Simulation summary

r²SCAN+U+rVV10 shifted to the HSE06 gap run on Tl2Hg2NiCl8 (C2/m) finished: b-axis refractive index at 589 nm = 2.00, refractive index at 589 nm at 22° to the c axis = 2.03, n (λ = 589 nm, E at 38° to a) = 2.22
r²SCAN+rVV10 shifted to the HSE06 gap run on CoSBr (Pmmn) finished: refractive index n (λ = 589 nm) = 3.28
r²SCAN+rVV10 shifted to the HSE06 gap run on KOsOCl4 (C2/m) finished: refractive index n (λ = 589 nm) = 3.40
r²SCAN+U shifted to the HSE06 gap run on SrMoO3 (C2/m) finished: refractive index n (λ = 589 nm) = 1.96
r²SCAN+U shifted to the HSE06 gap run on CaMo2O2(PO4)2 (C2/c) finished: refractive index n (λ = 589 nm) = 1.76
r²SCAN shifted to the HSE06 gap run on KIrF6 (R-3) finished: refractive index n (λ = 589 nm) = 1.40
r²SCAN+rVV10 shifted to the HSE06 gap run on K2CuIBr6 (I4/mmm) finished: refractive index n (λ = 589 nm) = 1.98
r²SCAN+rVV10 shifted to the HSE06 gap run on Na3Pu2SbSe6 (C2/m) finished: 589 nm index of refraction with vibration direction nearly normal to (001) = 2.46, n (λ = 589 nm, E at 3° to a) = 2.75, b-axis refractive index at 589 nm = 2.78
r²SCAN shifted to the HSE06 gap run on Fr3BiF7 (Cm) finished: 589 nm index of refraction with vibration direction nearly normal to (001) = 1.59, n (λ = 589 nm, E at 8° to a) = 1.62
r²SCAN shifted to the HSE06 gap run on Rb3Sr(PO4)2 (C2/m) finished: refractive index n (λ = 589 nm) = 1.07
r²SCAN+rVV10 shifted to the HSE06 gap run on molybdenum dibromide dioxide (Pmm2) finished: refractive index n (λ = 589 nm) = 3.54
r²SCAN+rVV10 shifted to the HSE06 gap run on C2N3S3 (P21/c) finished: refractive index n (λ = 589 nm) = 1.72